Computed values

1. Ag3FO4S (P-43m): r²SCAN (remark: without LO-TO splitting) highest phonon wavenumber at q = 0 (without LO–TO splitting) 1053 1/cm
2. As3Ge2PZn2 (C2): MACE-MPA-0 (machine-learned potential) formation enthalpy -0.18 eV/atom
3. La2NiInC (P4/mmm): PET-OMat-S (machine-learned potential) volume per atom 22.6 Å3/atom
4. HgS2TeZn2 (Imm2): GGA-PBEsol volume per atom 23.8 Å3/atom
5. Ga3InP4 (P3m1), (10-10) plane strained biaxially by -1.2%: r²SCAN volume per atom 21.2 Å3/atom
6. Sr2NF (R-3m): r²SCAN volume per atom 18.8 Å3/atom
7. ClS3Tl (R3m): r²SCAN formation enthalpy -0.08 eV/atom
8. BeZn2 (I4/mmm): GGA-PBEsol orientationally averaged unscreened plasma frequency 8.716 eV, basal-plane Drude plasma energy ħω_p 8.990 eV, unscreened plasma frequency along c 8.139 eV, directionally averaged resistivity–mean free path product 8.148 10⁻¹⁶ Ω m², ρλ perpendicular to the c-axis 7.665 10⁻¹⁶ Ω m², ρλ product along [001] 9.324 10⁻¹⁶ Ω m²
9. Mg2NSc6 (Fm-3m): PET-OMAD-S (machine-learned potential) Voigt–Reuss–Hill shear modulus 33.70 GPa, VRH-averaged elastic modulus E 85.14 GPa, second-order elastic constant C11 85.17 GPa, second-order elastic constant C12 47.35 GPa, second-order elastic constant C44 49.60 GPa, Hill-averaged Poisson ratio 0.263
10. SnPbAuI7 (P1): rev-vdW-DF2 volume per atom 39.7 Å3/atom
11. CuNbPdRu (Pmmm): r²SCAN calculated energy band gap 0.00 eV
12. CdMg2O5Zn2 (Imm2): GGA-PBEsol B0 126 GPa